DFT results

formula; case; functional; remark; result
oxygen-vacancy–hydrogen complex near the interface of an amorphous HfO₂ film on amorphous SiO₂; 1.2 Å into the amorphous HfO2 from interface 1; TASK; "one site in one model; a metastable level in HSE06; the passivant doesn't stay bonded at the defect; includes a wider rearrangement of the stack; the same calculation in HSE06 missed its lab check"; +3/+2 trap level above the valence band edge of amorphous HfO₂ 4.24 eV
vacant O site near the boundary between non-crystalline HfO₂ and non-crystalline Al₂O₃; 0.3 Å into the amorphous Al2O3 from interface 2, at a site bonded to 1 Al + 2 Hf; TASK; "one site in one model; the glass itself may hold the carrier; the defect moves or rebonds away from this site; not converged with the cell's size; a lower structure may be missing; the same calculation in HSE06 missed its lab check"; +2/0 trap level above the valence band edge of amorphous HfO₂ 4.47 eV